First-principles data

Task: estimate the DD-r2SCANH result for LiSrSb [P4/nmm].
Answer: calculated direct band gap 1.448 eV

Q: What does DFT (r2SCAN) give for Rh2Cu3 [R-3m] (on the lattice of Au2Cu3)?
A: The mean density of states in a window of roughly ±0.2 eV centred on E$_{F}$ is 0.941 states/eV per atom, the spin polarization near E$_{F}$ is -67.66 %, the max. atomic spin moment m$_{s}$ is 1.041 μB, the Drude plasma energy ħω_p averaged over directions is 4.845 eV, the ħω_p,ab is 4.732 eV and the free-carrier plasma energy in the c direction is 5.062 eV.

Q: What does rVV10 give for Sr$_{2}$SCl$_{2}$ [R$\bar{3}$m]?
A: The hole conductivity effective mass (directional harmonic mean) is 1.153 mₑ, the Voigt–Reuss–Hill shear modulus is 12.72 GPa, the Young's modulus (Voigt–Reuss–Hill average) is 32.53 GPa, the elastic tensor component C$_{11}$ is 60.41 GPa and the elastic tensor component C$_{12}$ is 18.13 GPa.

Q: What does rVV10 give for manganese ditelluride [P$\bar{3}$m1]?
A: The E$_{form}$ is -0.17 eV/atom.
Experiment gives MnTe2 (Pa-3) a formation enthalpy of -125.6 kJ/mol.

Q: What does DFT-PBEsol give for Be$_{3}$Cd$_{2}$S$_{3}$Se$_{2}$ [R3m]?
A: The effective mass of electrons is 0.19 mₑ.

Task: estimate the hybrid DFT (HSE06) result for SrMgCu2Zn2 [P-3m1].
Answer: E$_{form}$ -0.16 eV/atom

Q: What does M06-SX give for SnPbBi$_{2}$O$_{6}$ [R$\bar{3}$]?
A: The calculated direct band gap is 2.970 eV.

Task: estimate the PET-MAD-S 1.6+D3(BJ) (machine-learned potential) result for AlGaTe$_{2}$Se [Cc].
Answer: mean atomic volume 29.4 Å³ per atom

Q: What does PET-OMAD-S (machine-learned potential) give for AlInSe$_{2}$ [R3m]?
A: The B$_{0}$ is 50 GPa.

Q: What does DFT-PBEsol give for GaTl$_{2}$AgF$_{6}$ [P$\bar{3}$m1]?
A: The softest optical mode frequency at q = 0 (negative if unstable) is 33.47 cm-1, the relative permittivity ε$_{r}$ (electronic contribution, averaged over directions) is 2.941, the directionally averaged long-wavelength refractive index is 1.715 and the signed birefringence (n$_{ε}$ − n$_{ω}$) is -0.043.

Task: estimate the DFT-PBEsol result for W$_{3}$TaN$_{4}$ [Amm2].
Answer: softest optical mode frequency at q = 0 (negative if unstable) 110.1 cm-1, total EPC strength λ 1.171 and 300 K electron mean free path 2.666 nm

Task: estimate the HSE06+D3 result for alpha-tungsten hexachloride (pressurized to 4 GPa).
Answer: calculated direct band gap 2.371 eV

Q: What does AM05 give for TiWSi$_{2}$ [P4mm]?
A: The mean density of states in a window of roughly ±0.2 eV centred on E$_{F}$ is 0.454 states/eV per atom and the mean magnitude of the group velocity on the Fermi surface is 5.362 10⁵ m/s.

Task: estimate the DFT (r2SCAN) result for Al$_{4}$CdAs$_{4}$S [R3m].
Answer: B$_{0}$ 73 GPa

Q: What does hybrid DFT (HSE06) give for MgCu2SiS3Se [Cm]?
A: The E$_{form}$ is -0.81 eV/atom.

Q: What does PET-OMat-S (machine-learned potential) give for In$_{3}$WTi$_{4}$ [P4/mmm] (remark: without LO-TO splitting)?
A: The top zone-centre optical mode is 291 cm-1.